Relaxed structures from a DFT study of an N vacancy near the interface of Si3N4 on GaN(1-100)

They can include metastable forms and reference structures, such as a clean host or a free molecule. Learned potentials proposed many of the starting structures, and made any amorphous part.

A periodic cell (Ga80H18N149Si50, charge +1), relaxed in HSE06:
297
Lattice="12.7344 0 0 0 10.3688 0 -0.7444 -0.0573 24.4299" pbc="T T T"
Ga 4.722 2.428 0.447
Ga 7.824 2.6 0.441
Ga 10.979 2.458 0.493
N 4.586 4.481 0.513
Ga 1.496 2.538 0.643
N 1.461 9.619 0.569
N 10.895 9.715 0.635
N 10.862 4.479 0.726
N 1.325 4.582 0.669
N 7.729 4.613 0.689
N 4.772 9.693 0.844
Ga 1.313 7.701 0.897
Ga 10.87 7.744 0.907
Ga 4.578 7.75 0.912
Ga 7.743 7.718 0.96
N 7.802 9.656 0.971
N 12.572 1.933 1.534
N 9.381 1.959 1.516
Ga 12.579 10.347 1.495
N 3.123 1.936 1.583
N 6.288 1.996 1.571
Ga 2.978 5.143 1.569
Ga 3.06 10.342 1.618
Ga 9.397 0.018 1.703
Ga 6.133 5.131 1.676
Ga 9.313 5.147 1.731
Ga 12.476 5.158 1.678
N 2.941 7.095 1.748
Ga 6.254 0.056 1.791
N 6.128 7.068 1.827
N 12.449 7.119 1.833
N 9.322 7.089 1.863
Ga 3.038 2.565 3.438
Ga 9.358 2.562 3.434
Ga 12.538 2.551 3.424
N 2.984 4.521 3.435
N 12.544 9.731 3.405
Ga 6.197 2.578 3.453
N 6.142 4.518 3.505
N 9.321 4.505 3.54
N 12.507 4.505 3.5
N 2.991 9.708 3.46
N 9.374 9.727 3.533
Ga 2.955 7.743 3.568
Ga 6.143 7.755 3.617
Ga 9.331 7.761 3.641
Ga 12.497 7.77 3.611
N 6.18 9.72 3.584
N 1.413 1.942 4.365
N 4.604 1.94 4.411
N 7.778 1.942 4.408
N 10.953 1.938 4.387
Ga 1.384 5.148 4.404
Ga 4.547 5.16 4.432
Ga 1.391 10.356 4.375
Ga 4.564 10.355 4.441
Ga 10.977 10.356 4.414
Ga 7.777 -0.01 4.466
Ga 7.729 5.16 4.463
Ga 10.925 5.151 4.458
N 1.368 7.109 4.485
N 4.538 7.116 4.502
N 7.729 7.114 4.531
N 10.921 7.109 4.533
Ga 1.389 2.567 6.236
N 1.377 9.712 6.229
Ga 4.572 2.577 6.266
Ga 7.748 2.574 6.271
Ga 10.936 2.563 6.256
N 1.381 4.522 6.26
N 4.55 4.53 6.28
N 7.718 4.525 6.301
N 10.913 4.515 6.299
Ga 1.365 7.75 6.31
Ga 10.909 7.748 6.349
Ga 4.54 7.758 6.331
N 4.539 9.716 6.275
N 7.741 9.713 6.287
N 10.949 9.71 6.261
Ga 7.718 7.755 6.353
Ga 2.948 -0.015 7.188
Ga 6.137 -0.01 7.182
N -0.197 1.929 7.193
N 2.972 1.942 7.199
N 6.153 1.949 7.222
N 9.345 1.935 7.198
Ga -0.215 5.146 7.202
Ga 2.962 5.16 7.217
Ga 6.13 5.167 7.24
Ga 9.311 5.151 7.232
N 2.947 7.117 7.248
N 12.511 7.104 7.238
Ga -0.195 10.341 7.186
Ga 9.344 10.346 7.168
N 6.121 7.124 7.276
N 9.307 7.106 7.263
Ga 2.969 2.587 9.049
N -0.22 4.501 9.047
N -0.198 9.695 9.031
N 2.94 9.719 9.032
N 6.113 9.732 9.005
N 9.311 9.692 8.981
Ga -0.202 2.549 9.052
Ga 6.141 2.597 9.08
Ga 9.328 2.566 9.052
N 2.968 4.538 9.074
N 6.118 4.545 9.091
N 9.279 4.516 9.081
Ga -0.255 7.736 9.063
Ga 9.271 7.735 9.097
Ga 2.932 7.761 9.074
Ga 6.105 7.774 9.115
Ga 4.533 0.027 9.924
Ga 7.727 -0.011 9.883
Ga 10.904 10.313 9.882
N 1.401 1.923 10.017
N 10.935 1.901 9.977
N 4.535 1.993 10.042
N 7.745 1.955 10.006
Ga 1.364 5.139 9.986
Ga 10.899 5.109 9.961
N 1.332 7.101 9.997
N 10.882 7.061 9.975
Ga 1.378 10.334 10.004
Ga 4.547 5.18 10.054
Ga 7.69 5.167 10.059
N 4.496 7.136 10.051
N 7.677 7.118 10.076
N 10.879 9.612 11.65
N 7.704 9.694 11.655
N 4.55 9.767 11.717
Ga 10.959 2.48 11.834
N 10.9 4.434 11.783
N 1.377 4.49 11.827
Ga 10.813 7.675 11.794
Ga 1.267 7.751 11.797
Ga 1.43 2.531 11.861
Ga 7.765 2.605 11.863
Ga 4.532 2.675 11.902
N 4.552 4.633 11.94
N 7.632 4.561 11.931
Ga 4.412 7.812 11.863
Ga 7.619 7.771 11.938
N 1.4 9.698 11.876
Ga 6.179 0.046 12.577
Ga 9.312 10.165 12.608
N 6.147 1.971 12.668
Ga -0.249 5.04 12.734
Ga -0.297 10.224 12.686
N -0.118 1.804 12.767
N 9.358 1.755 12.785
Ga 9.31 4.976 12.803
N 9.265 6.956 12.818
N -0.329 7.091 12.761
Ga 3.078 10.304 12.84
Ga 2.89 5.186 12.855
N 2.732 7.135 12.886
N 3.003 1.912 13.016
N 5.948 7.375 12.987
Ga 6.086 5.304 13.068
H 6.149 2.155 13.672
H 11.796 9.675 13.999
N 8.931 9.217 14.199
N -0.304 3.968 14.318
N 3.752 9.15 14.297
N 9.309 3.885 14.386
Si -0.326 7.632 14.441
Si 5.392 8.549 14.411
N 6.318 9.96 14.402
Si 9.556 2.188 14.501
Si -0.119 2.308 14.469
N 3.115 4.312 14.495
Si 9.269 7.572 14.491
Si 2.535 8.006 14.462
Si 2.905 2.612 14.679
N 0.972 8.778 14.89
N 5.993 4.988 15.018
N 11.14 1.722 15.108
N 10.851 7.593 15.114
Si 7.841 10.044 15.185
N 0.302 6.286 15.26
N 1.393 2.054 15.448
N 8.399 6.321 15.504
H 11.105 0.814 15.553
N 8.545 1.24 15.614
Si 4.467 4.385 15.564
Si -0.449 4.859 15.698
N 4.272 2.607 15.823
N 2.782 6.977 15.794
N 5.527 7.563 15.802
Si 9.149 4.694 15.857
Si 6.735 6.3 16.051
H 10.872 7.332 16.092
N 10.782 4.918 16.48
N 7.691 9.033 16.541
H 7.3 3.577 16.57
Si 1.334 6.504 16.558
Si 0.835 9.326 16.598
H 1.628 4.226 16.7
Si 4.168 7.082 16.742
H 6.717 8.792 16.699
N 8.259 3.574 16.91
N 4.258 5.332 17.033
N 2.125 -0.028 17.106
N 0.84 4.746 17.107
Si 1.606 1.623 17.204
Si 8.631 1.88 17.278
Si 4.415 2.171 17.487
N 0.803 7.82 17.459
N 12.098 9.901 17.543
H 9.895 9.815 17.604
N 6.622 6.229 17.894
Si 8.518 9.483 17.947
N 4.683 0.543 18.109
N 2.824 2.474 18.128
Si 10.861 5.434 18.09
N 3.782 8.051 18.134
N 0.233 2.084 18.169
N 10.133 2.115 18.183
N 5.63 3.24 18.223
N 7.698 0.672 18.282
Si 5.399 5.052 18.265
N 10.977 7.113 18.322
Si 3.271 9.751 18.32
Si -0.536 8.304 18.38
Si 11.556 1.016 18.504
Si 0.441 3.766 18.67
N 9.378 5.182 18.945
H 2.373 6.126 18.938
N 8.476 8.085 18.949
Si 6.169 0.242 19.026
N 11.64 4.289 19.112
Si 10.016 3.538 19.316
Si 6.886 7.484 19.277
Si 9.592 6.899 19.389
N 6.043 8.964 19.391
Si 3.471 6.952 19.467
N 4.827 5.833 19.723
Si 2.796 2.886 19.849
Si 5.831 2.738 19.895
N 1.61 4.175 19.876
H 7.522 4.347 19.874
N 0.055 8.556 19.918
H 5.349 8.882 20.129
N 11.141 0.455 20.188
Si 1.714 9.132 20.334
N 6.052 1.152 20.51
N 4.349 3.254 20.48
N 6.981 3.831 20.57
N 9.498 2.849 20.84
N 2.886 7.882 20.789
H -0.609 3.389 20.905
N 2.181 1.799 20.99
N 10.069 6.904 20.988
N 6.949 7.215 21.001
Si 4.833 4.772 21.119
Si 12.014 9.572 21.066
H 10.748 6.169 21.191
H 7.063 6.26 21.298
Si 10.672 1.708 21.429
N -0.582 2.529 21.435
Si 1.784 4.996 21.444
H 2.931 1.338 21.498
N 0.834 9.877 21.695
Si 8.079 3.237 21.847
N 3.387 5.198 21.85
Si 0.979 2.323 22.108
Si 5.943 1.005 22.295
N 1.187 6.401 22.315
H 11.586 3.898 22.441
Si 9.892 7.856 22.353
Si 7.019 8.268 22.435
N 11.082 9.114 22.428
Si 2.621 7.498 22.474
N 1.226 3.924 22.614
N 8.605 9.035 22.604
N 5.609 4.858 22.686
N 5.811 9.589 22.676
N 8.488 4.614 22.827
N 11.482 4.839 22.827
N 7.17 2.113 22.884
N 10.197 1.344 23.091
N 2.729 9.203 23.091
N 4.475 1.256 23.286
Si 9.916 10.048 23.318
Si 1.262 10.108 23.33
Si 0.357 5.203 23.401
Si 4.091 5.309 23.416
N 1.034 1.41 23.531
Si 7.033 5.335 23.515
Si 4.236 9.922 23.526
Si 9.991 5.177 23.555
N 6.956 7.034 23.64
N 9.985 6.846 23.698
N 3.738 6.936 23.651
H 0.05 6.797 24.073
H 6.982 9.85 24.416

A periodic cell (Ga80H18N149Si50, net moment 1 μB), relaxed in HSE06:
297
Lattice="12.7344 0 0 0 10.3688 0 -0.7444 -0.0573 24.4299" pbc="T T T"
Ga 4.676 2.445 0.437
Ga 10.932 2.444 0.532
Ga 7.778 2.608 0.451
N 4.548 4.503 0.509
Ga 1.457 2.535 0.638
N 1.41 9.621 0.587
N 1.291 4.583 0.682
N 7.684 4.624 0.699
N 10.825 9.7 0.704
N 10.824 4.462 0.756
N 4.718 9.711 0.837
Ga 1.269 7.7 0.896
Ga 10.825 7.733 0.935
Ga 4.54 7.771 0.911
Ga 7.705 7.726 0.961
N 7.755 9.665 0.981
N 12.54 1.927 1.55
N 9.327 1.96 1.545
Ga 12.531 10.341 1.512
N 3.084 1.946 1.583
N 6.24 2.006 1.57
Ga 2.945 5.149 1.567
Ga 3.013 10.353 1.615
Ga 9.339 0.022 1.744
Ga 6.093 5.145 1.679
Ga 9.272 5.147 1.74
Ga 12.443 5.151 1.686
N 2.904 7.101 1.741
Ga 6.203 0.067 1.785
N 6.086 7.081 1.828
N 12.411 7.111 1.842
N 9.271 7.086 1.881
Ga 12.518 2.547 3.431
Ga 3.014 2.568 3.435
Ga 9.332 2.565 3.447
N 2.965 4.524 3.432
N 12.52 9.726 3.417
Ga 6.173 2.582 3.45
N 6.121 4.522 3.504
N 9.299 4.505 3.549
N 12.488 4.5 3.508
N 2.968 9.711 3.457
Ga 2.93 7.745 3.56
Ga 6.119 7.761 3.615
Ga 12.474 7.766 3.615
N 6.156 9.725 3.579
N 9.346 9.723 3.558
Ga 9.303 7.759 3.651
N 1.395 1.939 4.365
N 4.582 1.941 4.404
N 7.752 1.942 4.411
N 10.932 1.933 4.391
Ga 1.367 5.146 4.402
Ga 4.528 5.162 4.428
Ga 1.371 10.354 4.375
Ga 4.541 10.357 4.434
Ga 10.957 10.352 4.422
Ga 7.751 -0.008 4.471
Ga 10.907 5.147 4.46
Ga 7.709 5.161 4.463
N 1.349 7.106 4.478
N 4.514 7.117 4.491
N 7.701 7.112 4.529
N 10.898 7.104 4.532
Ga 1.384 2.562 6.234
N 1.372 9.705 6.224
Ga 4.567 2.574 6.259
Ga 7.745 2.57 6.271
Ga 10.933 2.556 6.259
N 1.378 4.515 6.252
N 4.548 4.527 6.27
N 7.72 4.519 6.294
N 10.911 4.507 6.296
Ga 1.36 7.744 6.302
Ga 10.904 7.741 6.345
Ga 4.535 7.756 6.318
Ga 7.715 7.752 6.346
N 4.538 9.714 6.264
N 7.746 9.708 6.285
N 10.949 9.701 6.262
Ga 6.142 -0.012 7.165
N -0.199 1.92 7.189
N 2.97 1.937 7.187
N 6.151 1.944 7.21
N 9.344 1.925 7.196
Ga -0.216 5.135 7.197
Ga 9.312 5.142 7.229
Ga 2.962 5.155 7.206
Ga 6.133 5.161 7.225
N 2.945 7.111 7.225
N 6.12 7.117 7.248
N 9.304 7.096 7.249
N 12.508 7.092 7.222
Ga -0.196 10.333 7.187
Ga 2.946 10.349 7.177
Ga 9.35 10.338 7.173
Ga 2.98 2.58 9.038
N -0.208 4.483 9.034
Ga -0.242 7.721 9.048
N -0.182 9.679 9.024
N 2.957 9.71 9.011
N 6.147 9.724 8.976
N 9.344 9.678 8.984
Ga -0.189 2.531 9.053
Ga 9.349 2.55 9.055
Ga 6.161 2.591 9.07
N 2.982 4.53 9.054
N 6.143 4.535 9.065
N 9.299 4.499 9.071
Ga 9.288 7.722 9.085
Ga 2.949 7.752 9.051
Ga 6.128 7.766 9.082
Ga 4.564 0.029 9.874
Ga 7.754 -0.021 9.872
Ga 10.935 10.285 9.909
N 1.419 1.904 10.002
N 7.762 1.943 9.998
N 10.953 1.873 9.978
N 4.553 1.989 10.014
Ga 1.378 5.126 9.969
Ga 10.918 5.088 9.961
Ga 4.573 5.171 10.021
Ga 7.711 5.151 10.046
N 10.895 7.042 9.951
N 1.349 7.088 9.957
N 4.528 7.125 9.992
N 7.693 7.103 10.041
Ga 1.395 10.316 9.996
N 7.756 9.681 11.638
N 4.612 9.775 11.646
N 10.948 9.577 11.686
Ga 10.989 2.449 11.841
N 10.919 4.393 11.77
N 1.408 4.46 11.791
Ga 10.844 7.634 11.778
Ga 1.293 7.722 11.765
Ga 4.478 7.817 11.797
Ga 1.464 2.516 11.851
Ga 7.804 2.587 11.863
Ga 4.567 2.664 11.883
N 7.665 4.54 11.908
N 4.608 4.612 11.89
Ga 7.654 7.759 11.9
N 1.431 9.681 11.859
Ga 6.225 0.038 12.549
Ga 9.36 10.136 12.616
N 6.179 1.961 12.651
Ga -0.222 4.951 12.738
N -0.293 6.959 12.675
N 2.843 7.088 12.726
N 9.394 1.725 12.793
N -0.08 1.836 12.779
Ga 9.338 4.951 12.79
Ga 2.942 5.153 12.778
N 9.275 6.932 12.768
Ga -0.232 10.233 12.751
Ga 3.132 10.325 12.765
N 6.001 7.368 12.935
N 3.037 1.918 13
Ga 6.125 5.297 13.04
H 6.171 2.137 13.656
N 3.834 9.149 14.131
H 11.947 9.837 14.129
N 8.952 9.184 14.193
Si -0.297 7.435 14.344
Si 2.656 7.97 14.251
N 9.33 3.869 14.368
N -0.221 4.023 14.385
N 3.163 4.332 14.43
Si 9.277 7.532 14.445
Si 5.453 8.549 14.361
N 6.37 9.966 14.379
Si 9.605 2.178 14.512
Si -0.064 2.352 14.498
Si 2.922 2.645 14.682
N 1.056 8.468 14.675
N 6.03 4.985 14.983
N 10.873 7.513 14.984
N 11.19 1.764 15.135
Si 7.884 10.034 15.185
N 1.445 2.049 15.462
Si 4.488 4.417 15.521
N 0.272 6.313 15.488
N 8.432 6.301 15.486
H 11.189 0.85 15.569
N 8.613 1.213 15.629
N 2.863 7.138 15.71
N 5.582 7.55 15.74
N 4.297 2.66 15.812
Si 9.199 4.667 15.852
Si -0.334 4.818 15.875
Si 6.771 6.291 16.027
H 10.917 7.259 15.963
Si 1.271 7.467 16.166
H 7.354 3.494 16.475
N 10.793 4.83 16.514
N 7.714 9.04 16.547
Si 4.202 7.088 16.681
H 6.747 8.773 16.692
N 8.287 3.539 16.881
N 4.282 5.361 16.983
H 1.606 4.817 17.129
Si 1.632 1.725 17.248
N 0.665 4.457 17.242
N 2.256 0.086 17.298
Si 8.704 1.868 17.299
Si 3.879 9.763 17.378
Si 4.465 2.3 17.482
H 9.952 9.734 17.577
N 0.832 7.961 17.697
N 6.621 6.276 17.888
Si 8.566 9.455 17.947
N 4.924 0.685 17.95
N 12.117 9.921 18.03
Si 10.848 5.334 18.119
N 3.857 8.096 18.067
N 2.888 2.557 18.154
Si 1.145 9.612 18.228
N 7.819 0.663 18.32
N 10.146 2.108 18.287
N 5.647 3.342 18.258
Si 5.388 5.121 18.257
N 10.863 7.026 18.274
N 0.266 1.984 18.358
Si 12.043 8.189 18.494
Si 0.371 3.701 18.748
Si 11.523 1.019 18.755
H 2.369 6.179 18.857
Si 6.272 0.317 19.009
N 9.328 5.116 18.977
N 8.46 8.081 18.974
N 11.579 4.237 19.245
Si 6.851 7.537 19.267
N 6.047 9.04 19.33
Si 9.975 3.511 19.417
Si 9.521 6.828 19.393
Si 3.418 7.034 19.402
N 4.781 5.896 19.707
Si 5.805 2.803 19.917
Si 2.78 2.907 19.865
N 1.579 4.179 19.919
H 7.523 4.37 19.905
H 5.226 8.975 19.921
N -0.303 8.254 20.149
N 11.005 0.441 20.391
Si 1.34 8.924 20.417
N 6.033 1.202 20.496
N 4.323 3.297 20.523
N 6.963 3.872 20.6
N 2.758 7.927 20.742
N 9.45 2.837 20.94
N 2.134 1.784 20.975
H 12.045 3.385 20.97
N 9.921 6.874 21.024
N 6.852 7.267 20.997
Si 4.786 4.84 21.106
H 10.646 6.184 21.235
Si 11.801 9.472 21.188
H 6.948 6.307 21.287
H 2.852 1.249 21.451
N -0.636 2.532 21.513
Si 1.75 5.003 21.452
Si 10.613 1.708 21.563
N 3.349 5.283 21.847
N 0.646 9.788 21.76
Si 8.022 3.247 21.883
Si 0.956 2.326 22.114
Si 5.882 1.03 22.29
N 1.153 6.404 22.34
Si 9.74 7.824 22.401
Si 6.91 8.291 22.439
H 11.553 3.911 22.479
Si 2.595 7.501 22.454
N 1.217 3.926 22.637
N 10.947 9.044 22.573
N 5.567 4.883 22.682
N 8.489 9.046 22.655
N 5.725 9.616 22.67
N 7.108 2.12 22.908
N 8.44 4.609 22.868
N 11.445 4.851 22.866
N 2.665 9.218 23.074
N 10.13 1.325 23.204
N 4.412 1.282 23.282
Si 1.188 10.092 23.336
Si 0.33 5.205 23.414
Si 4.06 5.343 23.415
Si 9.808 10.026 23.4
N 1.009 1.4 23.531
Si 6.986 5.351 23.523
Si 4.163 9.948 23.515
Si 9.943 5.16 23.588
N 3.72 6.976 23.647
N 6.878 7.048 23.643
N 9.863 6.818 23.745
H -0.002 6.81 24.076
H 6.957 9.863 24.426

A periodic cell (Ga80H18N149Si50, charge -1), relaxed in HSE06:
297
Lattice="12.7344 0 0 0 10.3688 0 -0.7444 -0.0573 24.4299" pbc="T T T"
H 7.698 9.927 0.003
Ga 4.689 2.44 0.446
Ga 7.793 2.62 0.444
Ga 10.943 2.457 0.517
N 4.566 4.487 0.531
Ga 1.464 2.532 0.649
N 1.422 9.617 0.619
N 1.3 4.584 0.712
N 7.705 4.638 0.698
N 10.848 9.711 0.691
N 10.836 4.478 0.756
Ga 1.28 7.696 0.909
Ga 10.842 7.744 0.92
Ga 4.556 7.763 0.924
N 4.747 9.708 0.865
Ga 7.717 7.731 0.952
N 7.774 9.668 0.987
N 9.341 1.969 1.545
Ga 12.543 10.347 1.516
N 3.095 1.94 1.591
N 12.543 1.934 1.56
N 6.259 2.009 1.578
Ga 2.961 5.147 1.579
Ga 3.029 10.346 1.625
Ga 9.361 0.029 1.731
Ga 6.113 5.143 1.679
Ga 9.287 5.155 1.738
Ga 12.445 5.157 1.696
Ga 6.229 0.071 1.8
N 2.92 7.098 1.757
N 6.107 7.079 1.834
N 9.287 7.095 1.872
N 12.416 7.114 1.85
Ga 12.521 2.549 3.434
Ga 3.022 2.566 3.44
Ga 9.34 2.568 3.443
N 2.973 4.521 3.446
N 12.526 9.728 3.425
Ga 6.183 2.584 3.454
N 6.131 4.523 3.51
N 12.493 4.502 3.518
N 2.977 9.71 3.471
N 9.307 4.509 3.55
Ga 2.94 7.744 3.57
Ga 6.131 7.76 3.617
Ga 9.313 7.763 3.643
Ga 12.479 7.768 3.62
N 6.169 9.725 3.592
N 9.357 9.727 3.553
N 1.4 1.939 4.371
N 4.591 1.94 4.41
N 7.762 1.943 4.415
N 10.937 1.935 4.397
Ga 1.373 5.145 4.408
Ga 4.537 5.161 4.433
Ga 1.376 10.353 4.38
Ga 4.551 10.356 4.441
Ga 10.963 10.354 4.425
Ga 7.765 -0.007 4.473
Ga 10.911 5.149 4.466
Ga 7.718 5.161 4.466
N 1.354 7.105 4.484
N 4.526 7.116 4.497
N 7.714 7.113 4.529
N 10.901 7.105 4.534
Ga 1.385 2.56 6.239
N 1.371 9.703 6.228
Ga 4.57 2.572 6.265
Ga 7.749 2.569 6.276
Ga 10.934 2.555 6.264
N 1.379 4.513 6.259
N 4.551 4.524 6.276
N 7.722 4.518 6.298
N 10.91 4.505 6.301
Ga 1.361 7.741 6.307
Ga 10.903 7.739 6.347
Ga 4.539 7.754 6.322
Ga 7.719 7.75 6.346
N 4.541 9.712 6.269
N 7.751 9.707 6.287
N 10.948 9.7 6.265
Ga 6.146 -0.015 7.168
N -0.198 1.916 7.193
N 2.971 1.934 7.19
N 6.154 1.942 7.214
N 9.345 1.923 7.202
Ga -0.217 5.131 7.204
Ga 9.312 5.139 7.238
Ga 2.963 5.152 7.212
Ga 6.135 5.159 7.233
N 2.948 7.107 7.226
N 6.124 7.114 7.249
N 12.507 7.088 7.221
Ga -0.198 10.329 7.192
Ga 2.946 10.345 7.178
Ga 9.352 10.336 7.179
N 9.304 7.093 7.25
Ga 2.975 2.575 9.045
N -0.214 4.475 9.037
Ga -0.25 7.713 9.049
N -0.192 9.671 9.024
N 2.95 9.703 9.007
N 6.146 9.719 8.975
N 9.339 9.672 8.986
Ga -0.194 2.523 9.062
Ga 9.346 2.544 9.064
Ga 6.158 2.587 9.078
N 2.979 4.524 9.058
N 6.14 4.531 9.071
N 9.293 4.492 9.076
Ga 2.947 7.745 9.055
Ga 9.279 7.716 9.087
Ga 6.124 7.761 9.086
Ga 4.559 0.026 9.865
N 10.885 7.032 9.943
N 1.343 7.077 9.946
Ga 7.75 10.341 9.879
Ga 10.927 10.276 9.919
N 1.414 1.894 10.006
N 7.758 1.937 10.002
N 10.948 1.863 9.984
N 4.548 1.985 10.016
Ga 1.371 5.115 9.974
Ga 10.913 5.077 9.971
Ga 4.569 5.165 10.033
N 4.526 7.119 9.993
N 7.687 7.098 10.044
Ga 1.386 10.307 9.995
Ga 7.706 5.145 10.059
N 7.749 9.674 11.641
N 4.598 9.771 11.628
N 10.93 9.563 11.691
N 1.396 4.439 11.789
N 10.907 4.375 11.775
Ga 10.82 7.62 11.771
Ga 1.277 7.706 11.757
Ga 4.471 7.813 11.806
N 1.414 9.666 11.848
Ga 10.982 2.431 11.856
Ga 1.45 2.497 11.866
Ga 7.798 2.579 11.873
Ga 4.554 2.655 11.896
N 7.656 4.532 11.917
N 4.599 4.6 11.898
Ga 7.639 7.752 11.912
Ga 6.205 0.025 12.539
N 6.17 1.95 12.649
N -0.317 6.923 12.634
Ga 9.349 10.128 12.638
Ga -0.231 4.913 12.75
N 2.832 7.06 12.7
Ga 3.113 10.324 12.747
N 9.384 1.721 12.799
N -0.093 1.811 12.789
Ga 9.329 4.94 12.807
Ga 2.927 5.13 12.781
N 9.257 6.924 12.766
Ga -0.244 10.213 12.765
N 5.99 7.358 12.944
N 3.024 1.915 13.015
Ga 6.112 5.294 13.06
H 6.166 2.118 13.655
N 3.809 9.127 14.074
H 11.916 9.835 14.138
Si 2.641 7.949 14.214
N 8.916 9.173 14.206
Si -0.324 7.402 14.296
N 9.337 3.872 14.385
N -0.203 3.978 14.393
N 3.129 4.333 14.446
Si 9.256 7.524 14.447
Si 5.417 8.546 14.393
N 6.333 9.966 14.361
Si 9.593 2.172 14.526
Si -0.071 2.303 14.531
N 1.033 8.435 14.593
Si 2.881 2.644 14.722
N 6.013 4.98 14.997
N 10.86 7.499 14.952
N 11.169 1.734 15.143
Si 7.843 10.036 15.185
N 0.263 6.281 15.426
N 1.434 1.98 15.496
Si 4.464 4.435 15.535
N 8.415 6.308 15.493
N 8.569 1.226 15.615
H 11.168 0.879 15.694
N 2.843 7.162 15.698
N 5.51 7.51 15.747
N 4.261 2.683 15.841
Si 9.208 4.677 15.878
Si -0.331 4.795 15.875
Si 6.75 6.315 16.042
H 10.918 7.327 15.951
Si 1.234 7.453 16.091
H 7.352 3.511 16.443
N 10.806 4.85 16.52
N 7.58 9.031 16.521
Si 4.133 7.096 16.73
H 6.596 8.945 16.739
N 8.27 3.554 16.88
Si 4.201 10.103 16.88
N 4.258 5.364 17.015
H 1.616 4.794 17.122
N 2.458 0.014 17.26
Si 1.618 1.549 17.317
Si 8.7 1.882 17.299
N 0.662 4.477 17.255
H 9.864 9.673 17.292
Si 4.442 2.412 17.529
N 0.881 7.99 17.614
N 11.738 9.97 17.82
N 5.025 0.865 17.933
N 6.612 6.307 17.899
Si 8.547 9.45 17.852
Si 10.938 5.4 18.122
N 2.848 2.51 18.187
N 3.59 7.906 18.208
Si 2.133 9.009 18.226
N 7.856 0.661 18.302
N 10.128 2.166 18.27
N 5.654 3.416 18.275
Si 5.396 5.153 18.279
N 10.989 7.093 18.267
N 0.255 1.936 18.359
Si 12.1 8.442 18.36
Si 11.471 0.99 18.672
Si 0.384 3.647 18.736
N 9.39 5.192 18.95
H 5.01 8.826 18.942
Si 6.303 0.318 18.964
N 8.505 8.135 18.978
N 6.008 9.016 18.989
N 11.61 4.239 19.239
H 2.283 5.989 19.22
Si 6.903 7.584 19.225
Si 9.988 3.565 19.381
Si 9.622 6.906 19.353
Si 3.395 6.849 19.603
N 4.815 5.823 19.78
Si 2.767 2.823 19.899
Si 5.83 2.757 19.891
N 1.553 4.075 19.975
H 7.453 4.441 19.968
N -0.21 8.43 20.026
N 11.022 0.489 20.391
Si 1.428 8.891 20.428
N 6.109 1.16 20.491
N 4.337 3.184 20.53
N 6.925 3.869 20.629
N 9.454 2.876 20.919
H 12.085 3.359 20.92
N 2.805 7.867 20.874
N 2.13 1.723 21.026
N 10.013 6.926 20.995
N 6.869 7.348 20.967
Si 4.826 4.705 21.141
Si 11.863 9.545 21.143
H 10.726 6.224 21.195
H 6.37 6.526 21.26
H 2.838 1.183 21.509
Si 10.615 1.74 21.541
Si 1.769 4.94 21.48
N -0.637 2.565 21.551
N 0.718 9.773 21.765
Si 8.038 3.257 21.879
N 3.377 5.153 21.87
Si 0.946 2.303 22.137
Si 5.905 1.027 22.289
N 1.183 6.353 22.382
Si 9.814 7.853 22.375
Si 6.962 8.325 22.432
H 11.578 3.912 22.455
Si 2.578 7.499 22.541
N 11.011 9.086 22.55
N 8.542 9.061 22.633
N 1.242 3.884 22.694
N 5.593 4.876 22.709
N 5.765 9.633 22.714
N 7.12 2.13 22.91
N 8.464 4.618 22.868
N 11.47 4.843 22.883
N 10.133 1.355 23.195
N 2.679 9.201 23.156
N 4.424 1.281 23.292
Si 0.348 5.167 23.437
Si 4.071 5.309 23.425
Si 9.853 10.048 23.377
Si 1.196 10.078 23.362
Si 7.019 5.371 23.511
Si 4.191 9.948 23.541
N 0.976 1.376 23.556
Si 9.967 5.175 23.577
N 6.897 7.069 23.627
N 9.901 6.839 23.724
N 3.726 6.933 23.675
H 0.031 6.841 24.075
